Simulation summary

r²SCAN+rVV10 run on (10-14) ordered Ga0.2Al0.8N surface [#160] (remark: may be polar) finished: surface energy per unit area = 2.85 J/m²
r²SCAN+D4 run on Li3RhH(C6H3O3N)(C6H4O3N)3·4H2O [P1] finished: theoretical density = 1.85 g/cm^3
DFT-r2SCAN run on Mo36N19 [#8] finished: theoretical VBM–CBM gap = 0.00 eV
DFT-r2SCAN run on GdYFeSc3O6(O2)3 [#1] finished: V/N = 11.3 Å³/atom
DFT-r2SCAN run on (103) ScTi5N3 surface [#74] finished: work function φ = 3.13 eV
DFT-HSE06 run on In2AsO4I [#2] finished: theoretical lowest direct bandgap = 3.01 eV, theoretical energy gap including spin-orbit interaction = 2.93 eV
DFT-r2SCAN run on La2ONBr [I-4m2], (001) surface finished: VBM depth below vacuum (semi-local functional) = 4.61 eV, electron affinity χ from a semilocal functional = 2.59 eV
DFT-HSE06 run on SrScAlO4 [#62] finished: theoretical VBM–CBM gap = 5.08 eV